## Ta3MoVSe10 (R3m), neutral Se vacancy (site 2 of 10), 45-atom cell
r²SCAN+rVV10 results
mean outward displacement of first-shell atoms from the defect site: 0.383 angstrom
maximum atomic displacement in the host lattice: 1.525 angstrom

## SrMg2Sn2 (P4/nmm), neutral Mg vacancy (4-fold site), 30-atom cell
DFT (r2SCAN) results
mean outward displacement of first-shell atoms from the defect site: -0.048 angstrom
maximum atomic displacement in the host lattice: 0.233 angstrom

## Ba3Cu3Si2 (R-3m), neutral Ba vacancy (18-fold site), 32-atom cell
DFT (r2SCAN) results
mean outward displacement of first-shell atoms from the defect site: 0.022 angstrom
maximum atomic displacement in the host lattice: 0.340 angstrom

## Nb3TiZr2N6 (No. 156), neutral N vacancy (site 1 of 6), periodic cell with 48 atoms
DFT (r2SCAN) results
mean outward displacement of first-shell atoms from the defect site: 0.013 angstrom
maximum atomic displacement in the host lattice: 0.044 angstrom

## VTa7C8 (No. 2), neutral C vacancy (site 1 of 4), periodic cell with 32 atoms
DFT (r2SCAN) results
mean outward displacement of first-shell atoms from the defect site: 0.035 angstrom
maximum atomic displacement in the host lattice: 0.109 angstrom

## cotunnite-type CaF2, neutral F vacancy (4-fold site), periodic cell with 24 atoms
hybrid DFT (HSE06) results
mean outward displacement of first-shell atoms from the defect site: 0.003 angstrom
maximum atomic displacement in the host lattice: 0.044 angstrom

## wurtzite-stannite MnCu2SiS4, neutral Si on the Cu site, periodic cell with 32 atoms
DFT (r2SCAN) results
mean outward displacement of first-shell atoms from the defect site: 0.026 angstrom
maximum atomic displacement in the host lattice: 0.242 angstrom

## B4PAs2Sb (R3m), neutral As vacancy (site 1 of 2), 32-atom cell
DFT (r2SCAN) results
remark: doubtful: the cell, or its vacuum, may be too small for this result
mean outward displacement of first-shell atoms from the defect site: 0.692 angstrom
maximum atomic displacement in the host lattice: 0.888 angstrom

## AuYSi (No. 186), neutral Y vacancy, periodic cell with 24 atoms
DFT (r2SCAN) results
mean outward displacement of first-shell atoms from the defect site: -0.020 angstrom
maximum atomic displacement in the host lattice: 0.086 angstrom

## BiSn4La3 (No. 140), neutral Sn on the Bi site, periodic cell with 32 atoms
DFT (r2SCAN) results
mean outward displacement of first-shell atoms from the defect site: -0.026 angstrom
maximum atomic displacement in the host lattice: 0.026 angstrom

## Sc2Ba3O7 (No. 139), neutral O vacancy (site 3 of 3), periodic cell with 24 atoms
DFT (r2SCAN) results
mean outward displacement of first-shell atoms from the defect site: 0.151 angstrom
maximum atomic displacement in the host lattice: 0.387 angstrom

## In3VMg2S8 (No. 166), neutral S vacancy (next to 2 In, 1 Mg and 1 V), periodic cell with 28 atoms
DFT (r2SCAN) results
mean outward displacement of first-shell atoms from the defect site: 0.594 angstrom
maximum atomic displacement in the host lattice: 1.696 angstrom

## SnIn5Ag3 (No. 8), neutral Ag vacancy (next to 2 Ag, 6 In and 2 Sn), periodic cell with 27 atoms
DFT (r2SCAN) results
mean outward displacement of first-shell atoms from the defect site: -0.088 angstrom
maximum atomic displacement in the host lattice: 0.217 angstrom

## Pd4Zr3Sb4 (No. 121), neutral Zr on the Sb site (site 1 of 2), periodic cell with 33 atoms
DFT (r2SCAN) results
mean outward displacement of first-shell atoms from the defect site: -0.096 angstrom
maximum atomic displacement in the host lattice: 0.126 angstrom

## GaAgPdPt (No. 99), neutral Ga vacancy, periodic cell with 32 atoms
DFT (r2SCAN) results
mean outward displacement of first-shell atoms from the defect site: -0.046 angstrom
maximum atomic displacement in the host lattice: 0.116 angstrom

## GaAuTe2 (No. 1), neutral Au on the Ga site (next to 1 Au and 4 Te), periodic cell with 32 atoms
rVV10 results
mean outward displacement of first-shell atoms from the defect site: 0.023 angstrom
maximum atomic displacement in the host lattice: 0.224 angstrom

## ZnPd6Mo (No. 123), neutral Mo vacancy, periodic cell with 32 atoms
DFT (r2SCAN) results
mean outward displacement of first-shell atoms from the defect site: 0.019 angstrom
maximum atomic displacement in the host lattice: 0.056 angstrom

## SnCdNa2Cl6 (No. 146), neutral Cd on the Na site (site 2 of 2), periodic cell with 30 atoms
DFT (r2SCAN) results
mean outward displacement of first-shell atoms from the defect site: -0.200 angstrom
maximum atomic displacement in the host lattice: 0.502 angstrom

## PdF5 (No. 15), neutral F vacancy (site 3 of 3), periodic cell with 36 atoms
r²SCAN+D3(BJ) results
mean outward displacement of first-shell atoms from the defect site: 0.028 angstrom
maximum atomic displacement in the host lattice: 0.153 angstrom

## Al10CuNiMo4 (No. 47), neutral Al vacancy (next to 6 Al, 2 Cu and 4 Mo), periodic cell with 32 atoms
DFT (r2SCAN) results
mean outward displacement of first-shell atoms from the defect site: -0.047 angstrom
maximum atomic displacement in the host lattice: 0.154 angstrom

## PdLi2Br6 (No. 162), neutral Br vacancy, periodic cell with 27 atoms
r²SCAN+D3(BJ) results
mean outward displacement of first-shell atoms from the defect site: 0.149 angstrom
maximum atomic displacement in the host lattice: 0.195 angstrom

## V8GaC4 (P-1), neutral C vacancy (site 2 of 2), 26-atom cell
DFT (r2SCAN) results
mean outward displacement of first-shell atoms from the defect site: 0.002 angstrom
maximum atomic displacement in the host lattice: 0.087 angstrom

## In2GaAl3Sb6 (P3m1), neutral In vacancy (site 2 of 2), 36-atom cell
DFT (r2SCAN) results
mean outward displacement of first-shell atoms from the defect site: -0.404 angstrom
maximum atomic displacement in the host lattice: 0.493 angstrom

## ScTiPd2 (P4/mmm), neutral Pd vacancy, 32-atom cell
DFT (r2SCAN) results
mean outward displacement of first-shell atoms from the defect site: -0.022 angstrom
maximum atomic displacement in the host lattice: 0.152 angstrom

## CdBa2H6 (No. 139), neutral Cd on the Ba site, periodic cell with 36 atoms
DFT-PBEsol results
mean outward displacement of first-shell atoms from the defect site: -0.159 angstrom
maximum atomic displacement in the host lattice: 0.201 angstrom

## double perovskite NiMnBi2O6 (No. 14), neutral Mn on the Ni site, periodic cell with 40 atoms
DFT (r2SCAN) results
mean outward displacement of first-shell atoms from the defect site: -0.012 angstrom
maximum atomic displacement in the host lattice: 0.035 angstrom

## Hg2Zn5Se2Te5 (P1), neutral Zn vacancy (site 5 of 5), 28-atom cell
DFT (r2SCAN) results
mean outward displacement of first-shell atoms from the defect site: -0.047 angstrom
maximum atomic displacement in the host lattice: 0.245 angstrom

## WP2 (No. 12), neutral P on the W site, periodic cell with 36 atoms
DFT (r2SCAN) results
mean outward displacement of first-shell atoms from the defect site: 0.053 angstrom
maximum atomic displacement in the host lattice: 0.128 angstrom

## UCo2Si2 (Fmmm), neutral Co-on-Si antisite, 30-atom cell
DFT-PBEsol results
mean outward displacement of first-shell atoms from the defect site: 0.008 angstrom
maximum atomic displacement in the host lattice: 0.139 angstrom

## AlGa3P3As (No. 25), neutral As vacancy, periodic cell with 32 atoms
DFT (r2SCAN) results
mean outward displacement of first-shell atoms from the defect site: -0.177 angstrom
maximum atomic displacement in the host lattice: 0.468 angstrom

## CdZnSiO4 (Cm), neutral O vacancy (site 2 of 6), 28-atom cell
DFT-PBEsol results
mean outward displacement of first-shell atoms from the defect site: 0.376 angstrom
maximum atomic displacement in the host lattice: 1.087 angstrom

## Al11Co (No. 164), neutral Al on the Co site, periodic cell with 48 atoms
DFT-PBEsol results
mean outward displacement of first-shell atoms from the defect site: 0.157 angstrom
maximum atomic displacement in the host lattice: 0.168 angstrom